compound, symmetry, method, result
LaRu₃Ta₂, P4/mmm, r²SCAN, "electrons per atom (filled shells, Ru 4d) 7.3; band centre from the Fermi level (filled shells, Ru 4d) -2.72 eV"
Ca₂Ni₂O₅, Pbam, HSE, calculated band gap 0.0 eV
CaCr2O(PO4)2, Pnma, r2SCAN+U, energy above hull 0.0 meV/atom; density 3.57 g/cm³
In₃Nb₁₂Sn, Pmmm, r²SCAN, formation energy -0.1 eV per atom
Pt12Ga3Si, P4/mmm, r²SCAN, interband ε2 (0.5 eV) 9.1; interband ε2 (0.75 eV) 15; interband ε2 (1 eV) 23; interband ε2 (1.25 eV) 29; interband ε2 (1.5 eV) 29; interband ε2 (2 eV) 47
O₆OsRbSb, Imma, r²SCAN, formation energy -1.5 eV per atom
Y6SnP2S3, C2/m, r²SCAN, colour CIELAB (L*) 60; colour CIELAB (a*) 3; colour CIELAB (b*) 0.00; colour CIELAB (C*) 3
Cu₄In₂TiZn, P4/mmm, r²SCAN, field gradient Vzz (Ti) 0.04 ×10²¹ V/m²; field gradient's asymmetry (Ti) 0.00; quadrupole coupling size (Ti) 0.254 MHz; highest NQR line (Ti) 0.054 MHz; field gradient Vzz (Cu) -1.02 ×10²¹ V/m²; field gradient's asymmetry (Cu) 0.01
In₂O₆TiZn, R3, r²SCAN, mean Bader basin volume (Zn) 9.6 Å³; mean Bader basin volume (In) 11.8 Å³; mean Bader basin volume (Ti) 7.0 Å³; mean Bader basin volume (O) 12.6 Å³
IrO₆SiSr, P312, r²SCAN, gap slope with pressure -3.5 meV/GPa; calculated gap slope with log volume 0.40 eV; calculated least direct gap slope with log volume 0.40 eV; log moment slope with log volume 0.03; hydrostatic bulk modulus 115 GPa
Ti6Si2S, P-62m, r²SCAN, plasma frequency 1.87 eV; rms Fermi velocity 1.76 ×10⁵ m/s; resistivity times mean free path 28.3 ×10⁻¹⁶ Ω m²; lowest plasma frequency 1.75 eV; highest plasma frequency 2.10 eV; resistivity times mean free path along best axis 25.8 ×10⁻¹⁶ Ω m²
Ba₂Ga₃Mg₅, Ibam, r²SCAN, "electrons per atom (filled shells, Ba 5p) 6.0; band centre from the Fermi level (filled shells, Ba 5p) -13.62 eV; electrons per atom (filled shells, Ga 4s) 1.7; band centre from the Fermi level (filled shells, Ga 4s) -5.81 eV; electrons per atom (filled shells, Ga 4p) 3.5; band centre from the Fermi level (filled shells, Ga 4p) -1.36 eV"
CrKNa₂O₄, I222, r2SCAN+U, electron density of states mass 4.1 m_e; effective density of conduction states at 300 K 2.1e+20 per cm³; distance to the next conduction band of its spin 0.83 eV; hole mass 14 m_e; hole density of states mass 13 m_e; effective density of valence states at 300 K 1.1e+21 per cm³
Ag₂S₃Sb, Immm, r²SCAN, mean Bader charge (Ag) 0.52 e; mean Bader charge (Sb) 1.35 e; mean Bader charge (S) -0.79 e
AlF₆LiSr, P-31c, r2SCAN + SOC, valence spin splitting 0.00 meV; valence spin splitting coefficient α 0.00 eV Å; conduction spin splitting 0.00 meV; conduction spin splitting coefficient α 0.00 eV Å
Ge₆Ir₄La, I-42m, r²SCAN, "electrons per atom (filled shells, Ge 4s) 1.4; band centre from the Fermi level (filled shells, Ge 4s) -9.59 eV; electrons per atom (filled shells, Ge 4p) 2.6; band centre from the Fermi level (filled shells, Ge 4p) -4.30 eV"
AgAu₃Ca₂Ge₄, P-4m2, r²SCAN, wavelength (dip in reflectance) 490 nm; reflectance (dip in reflectance) 38 %
NaNbO₃, Pna2₁, r²SCAN, electron effective mass 0.71 electron masses
RbO2H2F, P-421m, r²SCAN, formation energy -1.4 eV per atom
Y2Bi2O7, Cm, r2SCAN shifted to the HSE06 gap, onset of direct absorption at 1 per μm 2.95 eV; calculated onset above band gap 0.19 eV; onset of direct absorption at 10 per μm 3.01 eV; direct absorption at 589 nm 0.00 per μm; efficiency of an ideal solar cell 0.5 μm thick by direct absorption 4.8 %
Ag₄Sc, I4/m, r²SCAN, interband ε2 (0.5 eV) 13; interband ε2 (0.75 eV) 10; interband ε2 (1 eV) 15; interband ε2 (1.25 eV) 40; interband ε2 (1.5 eV) 38; interband ε2 (2 eV) 19
AgAu₃La₂Si₄, P-4m2, r²SCAN, states at Fermi level with spin-orbit coupling 0.29 per eV per atom
Ce2ONSe, P3m1, r²SCAN, plasma frequency 0.51 eV; rms Fermi velocity 0.44 ×10⁵ m/s; resistivity times mean free path 88.9 ×10⁻¹⁶ Ω m²; lowest plasma frequency 0.22 eV; highest plasma frequency 0.60 eV; resistivity times mean free path along best axis 63.9 ×10⁻¹⁶ Ω m²
As₂InRh₅Y, P4/mmm, r²SCAN, formation energy -0.7 eV per atom
GdO₄Sr₂, Pbam, r²SCAN, site moments (Gd) 6.69 μB
Hf2FeCo, Fm-3m, r²SCAN, states at Fermi level with spin-orbit coupling 0.42 per eV per atom; cohesive energy with spin-orbit coupling 5.61 eV/atom
YNiZn2, Cmcm, r²SCAN, states at the Fermi level per eV per atom of its element (Y 4d) 0.90; states at the Fermi level per eV per atom of its element (Ni 3d) 0.47; states at the Fermi level per eV per atom of its element (Zn 3d) 0.011
BaSb₂Sn₂, R-3m, r2SCAN+rVV10, states at the Fermi level 0.009 per eV per atom
HgPPt₅, P4/mmm, r²SCAN, bulk modulus 218 GPa
NbO₂₄P₆W₃, P1, r2SCAN+U, gap slope with pressure 23.2 meV/GPa; calculated gap slope with log volume -1.52 eV; calculated least direct gap slope with log volume -1.42 eV; log moment slope with log volume 0.08; hydrostatic bulk modulus 65.3 GPa
NpO₄Sr, C2/m, r²SCAN, site moments (Np) 0.97 μB
Au₂BaZn, Pnma, r²SCAN, absorption of a small sphere in water (400 to 700 nm) 22 μm²/μm³; absorption of a small sphere in water (700 to 1350 nm) 6.2 μm²/μm³